First-principles data

- orthorhombic Zn2AlNSe2 [Cmc2_1]: WC (remark: doubtful: it includes the strain energy of another functional's geometry) heat of formation -0.7 eV per atom
- MgZrRhIn [F-43m, #216]: DFT-PBEsol elastic modulus C<sub>44</sub> 85.55 GPa, Poisson's ratio (Voigt–Reuss–Hill average) 0.330, longitudinal wave velocity of the polycrystalline aggregate 4.935 km/s, transverse wave speed c<sub>T</sub> in a polycrystalline solid 2.485 km/s, elastic Debye temperature θ<sub>D</sub> 319.0 K
- V2Sn3Se10 [C2/m]: HSE06+D3(BJ) total magnetic moment per atom 0.1 μ_B/atom
- NaScSe<sub>2</sub> [P3m1, #156]: DFT (LDA) (remark: doubtful: it includes the strain energy of another functional's geometry) heat of formation -1.5 eV per atom